1. tetragonal PbTiO3, +1% biaxial strain in the (100) plane: r2SCAN theoretical density 7.505 g cm⁻³, mean nearest-neighbour distance 1.981 Å, minimum distance from O to its nearest neighbors 1.737 Å, longest O bond length in the first coordination shell 1.994 Å, strain perpendicular to the (100) plane -0.744 % [measured: unstrained PbTiO3 (P4mm): density = 7.78 g/cm³ (ceramic)]